Q: What does ωB97M-V/SMD//B3LYP-D4 give for the second transition state in the aqueous cleavage of the B-O bond of [B(OH)F2-OSiH3]⁻ (a cluster model of borosilicate glass) by OH⁻ (3 further explicit waters, etchant at 1 mol/L, dissociative path; at this point: B-O forms and H transfer) (remark: continuum solvation is poor at so high a charge)?
A: The central B atomic charge (IAO) is 0.98 e, the IAO partial charge of the leaving oxygen atom is -1.05 e and the Wiberg bond index of the forming B–O bond is 0.26.

Q: What does ωB97M-V/SMD//B3LYP-D4 give for the intermediate in the aqueous cleavage of the B-F bond of [B(OH)2F-F]⁻ by acid hydrolysis with H3O⁺ (3 further explicit waters, etchant at 1 mol/L, dissociative path; at this point: with the bond broken and nothing in its place)?
A: The central B atomic charge (IAO) is 1.06 e and the IAO partial charge of the leaving fluorine atom is -0.59 e.

Task: estimate the ωB97M-V/SMD//B3LYP-D4 result for the intermediate in the aqueous cleavage of the B-F bond of [B(OH)F2-F]⁻ by OH⁻ (3 further explicit waters, etchant at 1 mol/L, dissociative path; at this point: with the bond broken and nothing in its place) (remark: continuum solvation is poor at so high a charge).
Answer: central B atomic charge (IAO) 1.05 e and IAO partial charge of the leaving fluorine atom -0.74 e